Computed values

formula	functional	log10 k_f(200 °C) in s⁻¹	log10 k_f(300 °C) in s⁻¹	log10 k_f(400 °C) in s⁻¹	log10 of the reverse rate constant in s⁻¹ at 300 °C, per site at unit coverages
surface reaction CCHCCH2O_ads → CCHCCHO_ads + H_ads on single-crystal Ru(10-11)	harmonic transition-state theory on RPBE//rev-vdW-DF2	10.7	11.2	11.6	5.2